DFT results

When CdS4Zn3 in Amm2 is calculated with r2SCAN meta-GGA, the minimum optical phonon frequency ω_min at the Γ point (imaginary modes negative) is 25.02 cm-1, the orientation-averaged phonon thermal conductivity at 300 K is 5.942 W m-1 K-1 and the lattice thermal conductivity (κxx + κyy + κzz)/3 at 300 K with one isotope per element is 6.078 W m-1 K-1.
When AsCs4Na2P in P-6m2 is calculated with DFT (PBEsol), the formation energy is -0.3 eV/atom.
We ran SevenNet-l3i5 (machine-learned potential) on Ag3Ti2 in C2/m and found that its minimum optical phonon frequency ω_min at the Γ point (imaginary modes negative) is 109.2 cm-1.
We ran DFT (PBEsol) on Hf2InC in R-3m and found that its volume is 17 A^3/atom.
We ran HSE06+D3(BJ) on Re3S6Te2Ti in P3m1 and found that its net magnetization is 0.1 μ_B/atom.
When CuMo6Pt in Pm-3 is calculated with DFT (PBEsol), the ρ is 11.70 g/cm3, the average nearest-neighbor distance ⟨dNN⟩ is 2.497 Å, the a is 4.911 Å and the mean distance between the copper site and the 12 closest atoms is 2.736 Å.
We ran DFT-LDA on cubic Na3Sb and found that its calculated min. direct gap is 0.580 eV. In experiments on Na3Sb (hexagonal, Na3As type, P63/mmc), the band gap is 1.1 eV (n-type).
We ran r2SCAN0 on Sc5InN6 in P2/m and found that its volume is 11 A^3/atom.